Within r²SCAN, NbOF (P-1) is found to have a calculated smallest valence-to-conduction band separation at the same k-point of 0.32 eV.
tetragonal copper antimonide (Cu3Sb2) (P4/nmm, No. 129) was studied in r2SCAN+rVV10, where its formation energy from the elements equals 0.09 eV/atom.